Within DFT-LDA, RuNi5Al6 (010) (space group #65) (18.4 Å film) (remark: doubtful: it includes the strain energy of another functional's geometry) is found to have a surface energy of 2.13 J/m².